Calculated properties

We ran ωB97M-V//ωB97X-D3(BJ) on the gas-phase ion-pair formation e⁻ + NiCl2(NMe3) → NiCl(NMe3)⁺ + Cl⁻ + e⁻ (remark: not checked against measurements) and found that its 0 K thermochemical threshold energy is 7.25 eV.
We ran r2SCAN-D4//ωB97X-D3(BJ) on the gas-phase dissociative ionization e⁻ + Al(O)Me → AlMe + O⁺ + 2 e⁻ (remark: not checked against measurements) and found that its 0 K thermochemical threshold energy is 19.11 eV.
We ran r2SCAN-D4//ωB97X-D3(BJ) on the gas-phase dissociative ionization e⁻ + SiMe3(iBu) → SiMe3 + iBu⁺ (rearranged) + 2 e⁻ (remark: not checked against measurements) and found that its 0 K thermochemical threshold energy is 9.90 eV.
We ran PBE0-D3(BJ)//ωB97X-D3(BJ) on the gas-phase dissociative ionization e⁻ + SiMe2(nBu) → SiMe2 + nBu⁺ (rearranged) + 2 e⁻ (remark: not checked against measurements) and found that its 0 K thermochemical threshold energy is 9.70 eV.
We ran ωB97M-V//ωB97X-D3(BJ) on gas-phase negative ion formation via e⁻ + CFCl3 → CFCl2 + Cl⁻ (remark: not checked against measurements) and found that its 0 K thermochemical threshold energy is -0.35 eV.
When the gas-phase dissociative electron attachment e⁻ + Mo(CNMe) → Mo + CNMe⁻ (as loosely held pieces) (CNMe: methyl isocyanide) is calculated with ωB97M-V//ωB97X-D3(BJ) (remark: not checked against measurements; a ground state's spin is unsure), the 0 K thermochemical threshold energy is 0.71 eV.
When the gas-phase dissociative electron attachment e⁻ + Rh(MeCp)(CO) → Rh(MeCp)⁻ + CO is calculated with ωB97M-V//ωB97X-D3(BJ) (remark: not checked against measurements; a ground state's spin is unsure), the 0 K thermochemical threshold energy is 1.28 eV.
We ran r2SCAN-D4//ωB97X-D3(BJ) on the gas-phase dissociative electron attachment e⁻ + BMe3(AsH3) → BMe2(AsH3)⁻ (rearranged) + CH3 (remark: not checked against measurements) and found that its 0 K thermochemical threshold energy is 0.35 eV.
We ran r2SCAN-D4//ωB97X-D3(BJ) on the gas-phase dissociative electron attachment e⁻ + SiMe2Cl → SiMeCl + CH3⁻ (remark: not checked against measurements) and found that its 0 K thermochemical threshold energy is 2.64 eV.
When the electron-induced dipolar dissociation of gaseous SnCl3(NCO) into SnCl3⁺ and NCO⁻ is calculated with B2GP-PLYP-D3(BJ)//ωB97X-D3(BJ) (remark: not checked against measurements), the 0 K thermochemical threshold energy is 8.68 eV.
When the gas-phase ion-pair formation e⁻ + BiMe2 → BiMe⁺ + CH3⁻ + e⁻ is calculated with ωB97M-V//ωB97X-D3(BJ) (remark: not checked against measurements), the 0 K thermochemical threshold energy is 9.16 eV.
When the gas-phase ion-pair formation e⁻ + InMe2(SMe) → InMe2⁺ + SMe⁻ + e⁻ is calculated with B2GP-PLYP-D3(BJ)//ωB97X-D3(BJ) (remark: not checked against measurements), the 0 K thermochemical threshold energy is 7.19 eV.
We ran PBE0-D3(BJ)//ωB97X-D3(BJ) on the gas-phase dissociative electron attachment e⁻ + SiMe(OEt)2 → Si(OEt)2⁻ + CH3 (remark: not checked against measurements) and found that its 0 K thermochemical threshold energy is 1.92 eV.
We ran B2GP-PLYP-D3(BJ)//ωB97X-D3(BJ) on the electron-induced dipolar dissociation of gaseous BH(OH)2 into BH(OH)⁺ and OH⁻ (remark: not checked against measurements) and found that its 0 K thermochemical threshold energy is 11.49 eV.
When ion-pair production in the gas phase (e + ZrF2(OH)2 → ZrF(OH)2⁺ + F⁻ + e) is calculated with PBE0-D3(BJ)//ωB97X-D3(BJ) (remark: not checked against measurements), the 0 K thermochemical threshold energy is 10.14 eV.
When RuO2⁺ formation from gas-phase RuO2F (e⁻ + RuO2F → RuO2⁺ + F + 2e⁻) is calculated with CCSD(T)//ωB97X-D3(BJ) (remark: not checked against measurements; some of this molecule's thresholds have a large triples correction), the 0 K thermochemical threshold energy is 13.97 eV.
We ran ωB97M-V//ωB97X-D3(BJ) on the TiF2(NH2)⁻ + F dissociation channel of electron attachment to an isolated TiF3(NH2) molecule (remark: not checked against measurements; a ground state's spin is unsure; spin-contaminated) and found that its 0 K thermochemical threshold energy is 5.10 eV.
When the process e⁻ + C2H5F → CH2F⁻ + CH3 (DEA, gas phase) (parent molecule: fluoroethane) is calculated with CCSD(T)//ωB97X-D3(BJ) (remark: not checked against measurements), the 0 K thermochemical threshold energy is 3.72 eV.
When CH2I⁺ formation from gas-phase CH2ClI (e⁻ + CH2ClI → CH2I⁺ + Cl + 2e⁻) is calculated with ωB97M-V//ωB97X-D3(BJ), the 0 K thermochemical threshold energy is 11.74 eV.
We ran r2SCAN-D4//ωB97X-D3(BJ) on the gas-phase dissociative ionization e⁻ + AlBr3(thf) → AlBr3 + THF⁺ + 2 e⁻ (thf: tetrahydrofuran) (remark: not checked against measurements) and found that its 0 K thermochemical threshold energy is 10.45 eV.
When the gas-phase dissociative electron attachment e⁻ + MoMeCl2 → MoCl2 + CH3⁻ is calculated with r2SCAN-D4//ωB97X-D3(BJ) (remark: not checked against measurements), the 0 K thermochemical threshold energy is 2.51 eV.
We ran B2GP-PLYP-D3(BJ)//ωB97X-D3(BJ) on the gas-phase ion-pair formation e⁻ + BH(NHMe)2 → B(NHMe)2⁺ + H⁻ + e⁻ (remark: not checked against measurements) and found that its 0 K thermochemical threshold energy is 9.30 eV.
When the gas-phase dissociative electron attachment e⁻ + WCp(CO)2 → W(CO)2 + Cp⁻ is calculated with r2SCAN-D4//ωB97X-D3(BJ) (remark: not checked against measurements; a ground state's spin is unsure), the 0 K thermochemical threshold energy is 2.94 eV.
When the process HNiPr2(g) + e⁻ → (CH3)2CHNHCH(CH2)CH3⁺(g, rearranged) + H(g) + 2e⁻ (parent molecule: diisopropylamine) is calculated with CCSD(T)//ωB97X-D3(BJ), the 0 K thermochemical threshold energy is 8.66 eV.